Simulation summary

Q: What does r²SCAN+rVV10 give for Cs2LiCoCl6 (R-3m, #166)?
A: The density is 3.65 g/cm³, the energy above competing phases is 21 meV/atom and the cohesive energy is 3.39 eV/atom.